| Compound | Symmetry | Method | E_form [eV/atom] |
|---|---|---|---|
| Sr4AgO6 (strontium silver oxide) | C2/c, monoclinic | DFT (r2SCAN) | -2.21 |
| Na3Ga3As4O12 | I-43d, cubic | DFT (r2SCAN) | -1.75 |
| MoHg7As6P7 | R3 | r²SCAN+rVV10 | 0.13 |
| Mg2TeSe | I-42d, tetragonal | r²SCAN+rVV10 | -1.23 |